theta-alumina, vacancy-assisted diffusion of substitutional Hf on Al sites, path: the lowest for long-range travel along one line, charge -2 | PBEsol (remark: a rival form or path lies close; not checked against measurements) | volume of migration, defined as +∂Em/∂p: -0.4 Å^3 | ∂Em/∂ε_biax in the (001) plane, tensile strain positive: 64 meV/% | strain coefficient of the migration energy under uniaxial tension along [100]: 9 meV/%